DFT results

| compound | system | theory | length of the new In-Si bond in the product [Å] | length of the new C-Si bond in the product [Å] |
|---|---|---|---|---|
| otherwise H-covered Si(001)-2×1 with rebonded SB steps | reaction In(CH3)3(g) → In(CH3)2* + CH3* (dissociative adsorption) at two neighbouring rebonded atoms at a step's foot (bare Si and bare Si), 4.73 nm² cell | r2SCAN+rVV10 | 2.59 | 1.89 |